DFT results

crystal & space group & functional & result \\
\hline
CoO$_3$Sr$_2$ & C2/m, monoclinic & DFT-r2SCAN & electron density-of-states effective mass 4.99 mₑ; effective electron mass m$_n$* in the direction of lowest mass 1.31 mₑ; effective electron mass m$_n$* in the direction of largest mass 21.1 mₑ; interband spacing to the next-higher band at the electron band edge 0.74 eV; density of states effective mass of holes m$_{dh}$ 5.51 mₑ; effective hole mass m$_h$* along the direction of smallest mass 4.33 mₑ \\
α-TiNBr & Pmmn & DFT-r2SCAN & electron density-of-states effective mass 1.27 mₑ; effective electron mass m$_n$* in the direction of lowest mass 0.23 mₑ; interband spacing to the next-higher band at the electron band edge 1.39 eV; density of states effective mass of holes m$_{dh}$ 1.15 mₑ; effective hole mass m$_h$* along the direction of smallest mass 0.21 mₑ; splitting between the top two valence bands at the VBM 0.20 eV \\